DFT results

* InGaZnO4 in a low-density amorphous state at 5.24 g/cm³, O atom (bonded to 1 Ga and 3 Zn; 3.09 Å from the defect) at an O vacancy (charge +2; the missing O was bonded to 1 In, 1 Ga and 1 Zn; nearest metals In at 2.2 Å, Zn at 2.7 Å, Ga at 2.8 Å, Zn at 3.0 Å and Zn at 3.2 Å): LAK on r2SCAN geometries (remark: such values missed their lab check; a learned potential made the glass) ¹⁷O quadrupole coupling constant (C_Q) 1.82 MHz